Computed values

Q: What does ωB97X-D3(BJ) give for the bimolecular gas-phase exchange WH2Br3 + SiH4 → WH3Br2 + SiH3Br?
A: The bond length r(W–Br) (reactant 1, reacting bond) is 2.41 angstrom, the W–Br Mayer bond order in the first reactant (reacting bond) is 1.13, the W Hirshfeld charge (first reactant) is 0.35 e, the reacting Si-H bond distance in reactant 2 is 1.48 angstrom, the Mayer bond order in reactant 2 of the Si–H bond involved in the reaction is 0.96 and the q_Hirshfeld(Si) in reactant 2 is 0.29 e.

Q: What does ωB97X-D3(BJ) give for the entrance-channel complex for gas-phase formation of W(SiBrCl2)Br4 from WBr5 and SiCl2 by insertion (multiplicity = 2)?
A: The W–Br separation for the bond that undergoes scission in the reaction is 2.63 angstrom, the Mayer bond order for the tungsten–bromine bond that undergoes cleavage in the reaction is 0.59, the W–Si distance (bond formed in the reaction) is 3.52 angstrom, the Mayer bond index of the W-Si bond that the reaction creates is 0.00, the Si–Br distance (bond formed in the reaction) is 2.50 angstrom and the Mayer bond index of the Si-Br bond that the reaction creates is 0.67.